First-principles data

We ran r²SCAN on HSE06 geometries on substitutional Ca on the Ga site complexed with substitutional F on the N site in GaN (charge 0, spin 1/2, about C1 symmetry, nucleus: Ga with 4 N at 1.93 to 1.95 Å, 3.12 Å from the atom with the most spin) (remark: this charge is never the stable one) and found that its C_Q(⁶⁹Ga) is 2.91 MHz and its net spin within the atom's Voronoi cell is 0.012 electrons.